## Sm2O3 (samarium oxide) (C2/m)
PBE0 results
remark: 4f levels left out
calculated min. direct gap: 6.15 eV
experiment: Sm2O3 (B-form, C2/m): optical gap = 5.04 eV (film, 298 K, UV absorption edge)